[GGA-PBEsol] β-Si3N4(0001) with 6.0 NH2 and 6.0 NH per nm², band of the N-H stretch of weakly hydrogen-bonded NH bonded to two Si (9 modes per cell), 1.5 nm² cell (remark: not checked against measurements; rough, from few k-points): IR band intensity per simulation cell (sum over both field directions parallel to the surface) = 3900 km/mol
[r2SCAN + harmonic transition-state theory] a Si dangling bond (backed by two Si and one O) near the interface of HfO2 on Si(001), 0.6 Å into the Si from interface 2, the lower (001) face of Si against HfO2, total charge 0, reaction: Si-H + H′2 → Si-H′ + HH′ (remark: one path at one site in one model; the products have a lower arrangement; only H's modes are counted; no tunnelling; the same calculation in HSE06 missed its lab check): ratio of reverse rate constants for H and D, kr(H)/kr(D), at 125 °C = 3.2, ratio of reverse rate constants for H and D, kr(H)/kr(D), at 400 °C = 2.3
[r2SCAN + T-matrix and Boltzmann transport] baddeleyite (zirconium(IV) oxide), boron replacing zirconium, q = -1, B relaxed into a vacancy–B_i-like complex, phonon–electron scattering omitted, n_def = 1 × 10^20 cm^-3, directional avg. (remark: this method missed its lab check on dopants that give free carriers; the host's anharmonic force constants fit less well than usual): phonon thermal conductivity at room temperature with the defect's mass mismatch but unchanged force constants = 10.4 W/(m K)
[RPBE ΔSCF on r2SCAN+rVV10 geometries] pristine iridium (111) substrate, C atom (bonded to O and S, and to Ir of the surface) of intact adsorbed COS, surface coverage 0.98 nm⁻² (remark: not checked against measurements; at best metastable, as a reacted form is lower): C 1s CLS with the bare substrate's work function added, vs. gaseous COS (C site bonded to O and S) = -3.41 eV
[r2SCAN-D4//ωB97X-D3(BJ)] gaseous AlCl(OH2), name: aquachloroaluminium (remark: not checked against measurements): ionisation energy (vertical) = 8.11 eV, first adiabatic ionization energy = 7.30 eV, EA_ad (anion is a loosely bound fragment complex) = 0.41 eV, vertical electron detachment energy of the weakly bound anionic fragment complex = 0.87 eV
[r2SCAN+rVV10] fluorine-passivated α-Al2O3(0001) with 15.3 fluorine atoms per nm², ligand transfer F* + Si(CH3)3(NMe2) → NMe2* + SiF(CH3)3, which hands NMe2 to a top Al atom (originally bonded to 3 O and 3 F), in-plane supercell area: 1.37 nm2 (remark: not checked against measurements; a surface atom is also pulled from its site): ΔE_rxn (separated reactants → adsorbed products, before desorption) = 1.55 eV
[PBE0-D3(BJ)//ωB97X-D3(BJ)] e + GeH3(C2H3) → GeH3⁻ + C2H3 (dissociative attachment, gas phase) (remark: not checked against measurements): reaction threshold energy from thermochemistry at 0 K = 1.97 eV
[transition-state theory on r2SCAN+rVV10] clean (111) surface of platinum, MoCl5 adsorbed on a full inhibitor layer of aniline (bound by aniline → aniline*; 1.8 per nm²), less one molecule per cell,, 1.67 nm² periodic slab model (remark: not checked against measurements; with estimated vibrations): Arrhenius E_des for intact molecular desorption at 400 °C = 3.72 eV, log₁₀ of the Arrhenius prefactor for desorption of the intact molecule, in s⁻¹, at 400 °C = 18.2, log10 of the first-order rate constant for molecular desorption in s⁻¹ at 250 °C = -17.7, log10 of the first-order rate constant for molecular desorption in s⁻¹ at 400 °C = -9.7, log10 of the first-order rate constant for molecular desorption in s⁻¹ at 550 °C = -4.6
[r2SCAN+rVV10] Si(100)-(2×1), with one H on each dimer atom, band of the rock of CH3 bonded to Si (mixed with the antisymmetric Si-C stretch of CH3 bonded to Si; the 3rd highest in wavenumber of 3 such; 3 modes per cell) at the reacting site after the step Si-H* + SiMe3Cl → Si-SiMe3* + HCl, 1.2 nm² cell (remark: the product may have lower forms): intensity-weighted mean harmonic frequency = 687 cm⁻¹, harmonic wavenumber after deuteration (H → D) = 537 cm⁻¹
[transition-state theory on rev-vdW-DF2//r2SCAN+rVV10] clean (111) surface of copper, reaction Ta(NMe2)5 → Ta(NMe2)4* + NMe2* (Ta(NMe2)5 = pentakis(dimethylamido)tantalum) at a full inhibitor layer of butanethiol (bound by BuSH → C4H9S* + ½ H2; 6.1 per nm²), less one molecule per cell,, 1.48 nm² slab cell, gas phase at 10 Pa (remark: not checked against measurements; a surface atom is drawn up, over an unknown barrier; an unconfirmed saddle; with estimated vibrations): base-10 logarithm of the unimolecular rate constant from the adsorbed state in s⁻¹ at 250 °C = -11.9
[PBE0-D3(BJ)] the gas-phase reaction SiH3N(C(CH3)(NCH3))(CH3) → CH3NC(CH3)NCH2 + SiH4 (remark: not checked against measurements): ΔHr(T = 298 K) = 185.1 kJ/mol, entropy change on reaction at a temperature of 298 K and a pressure of 1 bar = 149 J/(mol K)
[DD-PBE0] interstitial O in non-crystalline In-Ga oxide of metal ratio In:Ga = 1:2, at a site where it rests at charge 0 as a peroxide ion, with O bonded to Ga at 2.01 Å, Ga at 2.10 Å, In at 2.45 Å, and O bonded to Ga at 1.94 Å, In at 2.33 Å (remark: a learned potential made the glass; not checked against measurements, and a related check on crystals missed; a single hole may be bound too weakly; one site in one model): correlation energy U including structural relaxation = -1.06 eV
[HISS] oxygen vacancy near the a-Al2O3/a-InGaZn4O7 interface, z = 3.7 Å into a-InGaZn4O7 (z = 0 at interface 1), bonding neighbors: 1 In, 3 Zn, EF = 0 at the a-InGaZn4O7 VBM, O2 molecules as chemical potential reference (remark: one site in one model; not converged with the cell's size; a lower structure may be missing; not checked against measurements): formation energy, charge state +2 = -1.89 eV
[ωB97M-V//ωB97X-D3(BJ)] gas-phase dissociation AlBr3(PMe3)⁺ → AlBr3⁺ + PMe3 (remark: not checked against measurements): energy change on dissociation at 0 K = 2.98 eV
[ωB97M-V/SMD//B3LYP-D4] cleavage of the Ga–O bond by aqueous F⁻ in the Ga(OH)2(H2O)-OGa(OH)2(H2O) cluster model of Ga2O3, pathway with the entering group first bound to the metal, at 1 M etchant with 3 more explicit waters (remark: this method missed its lab check; the change with temperature is unreliable; the metal has fewer neighbors than in many solids, so may react far more easily than its film; the metal may hold too few waters; ωB97M-V's barriers on metals are below measured ones; forms with a further bridge, which can be much lower, were left out): overall free-energy barrier ΔG‡ (80 °C, largest climb from the reactants or any earlier minimum) = 43.2 kJ/mol, per-bond log10 TST rate (rate in s⁻¹) for 1 M etchant at T = 80 °C = 6.5
[r2SCAN meta-GGA] Ta3N5 (tritantalum pentanitride) (space group #63), aluminum interstitial defect: QTAIM charge of the Al atom with the defect in the +3 charge state = 2.49 e
[HSE06 hybrid DFT] α-quartz SiO2 (space group P3221), vanadium (V, which isn't a vacancy) on Si's site, in its lowest form at each charge (remark: the supercell may bias an open shell's anisotropy; not checked against measurements): ∂E^f/∂ε_biax, (001) plane, tensile ε > 0, q = -1, EF = VBM = -68 meV/%, lowest slope of formation energy vs. tensile strain among defect orientations, uniaxial stress along [100], charge -1, Fermi level at the valence band maximum = -47 meV/%, strain coefficient of the formation energy (tension positive) for uniaxial loading along [100] with free lateral relaxation, most positive over orientations, charge -1, Fermi level at EV = -3 meV/%
[r2SCAN with semicore states] gallium zinc oxide (amorphous, 5 Ga per 1 Zn), O atom (bonded to 2 Ga and 1 Zn at 1.79 to 2.05 Å), melt-quench model no. 2, without defects (remark: such values missed their lab check; a learned potential made the glass): NQCC C_Q for ¹⁷O = 5.31 MHz
[HSE06 hybrid DFT] anatase (titanium(IV) oxide), titanium–oxygen divacancy (Vac_Ti–Vac_O), charge -1, spin 1/2, about Cs symmetry, nucleus: O with 2 Ti at 1.98 Å, with the most spin (remark: this charge is never the stable one): Fermi contact hyperfine coupling a_iso of ¹⁷O = -46.1 MHz, axial component of the ¹⁷O hyperfine tensor, (A∥ − A_iso)/2 = -129 MHz, ¹⁷O quadrupolar coupling constant CQ = -15.0 MHz, quadrupolar asymmetry parameter ηQ = 0.34, atomic spin population (Voronoi partitioning) = 0.893 electrons, PAW-sphere s spin population of the atom = 0.012 electrons
[B2GP-PLYP-D3(BJ)//ωB97X-D3(BJ)] gas-phase dissociative electron attachment e⁻ + Si(CH2tBu)Cl3 → Si(CH2tBu)Cl2 + Cl⁻ (remark: not checked against measurements): reaction threshold energy from thermochemistry at 0 K = 1.16 eV
[scalar-relativistic MP2] Be–Hg pair (neutral atoms, isolated), lowest-lying state found, measured from the free-atom dissociation limit (remark: not checked against measurements): two-body interaction energy at 0.5 Å separation = 536.1 eV, two-body interaction energy at 0.6 Å separation = 312.8 eV, two-body interaction energy at 0.7 Å separation = 192.6 eV, two-body interaction energy at 0.8 Å separation = 119.5 eV, two-body interaction energy at 0.9 Å separation = 75.01 eV, two-body interaction energy at 1 Å separation = 48.23 eV
[r2SCAN+rVV10] initially clean bixbyite Y2O3(111) with 1.5 O atoms per nm² each replaced by 2 Cl, removal of one surface atom as YCl3(g), in-plane supercell area: 1.94 nm2 (remark: not checked against measurements; an upper bound): energy required for removal at the least strongly held site found, any ligands being taken from the surface = 8.69 eV
[r2SCAN+rVV10] vacancy-compensated Ca-doped Pca2₁ Hf0.5Zr0.5O2, Ca on 3.12% of cation sites and vacancies on 1.56% of O sites, lattice-matched to the polar phase's (001) plane under +2% biaxial strain, own minimum-energy orientation, cation disorder from a single Zr16Hf15CaO63 SQS: volume per cation = 34.39 Å3, mean of the two in-plane normal stresses (positive in tension) = 5.8 GPa
[LAK with a full core hole on r2SCAN geometries] amorphous mixed oxide of indium, gallium and zinc in the atomic proportions 2:1:1, O atom (of a hydroxyl; neighbours Ga at 1.87 Å (which has 4 O), Ga at 1.94 Å (6 O); H at 1.007 Å; 1.01 Å from the defect) at interstitial H (charge +1; as a hydroxyl; nearest metals Ga at 2.3 Å, In at 2.4 Å, Ga at 2.5 Å, Ga at 2.8 Å and In at 3.0 Å), 1 eV broadening, energies calibrated against the measured ZnO peak (remark: not checked against measurements; a learned potential made the glass): O K-edge σ_abs at peak 1 of 2 = 1.15 Mb, O K-edge XANES peak height (absolute cross section, 2nd of 2 peaks) = 1.25 Mb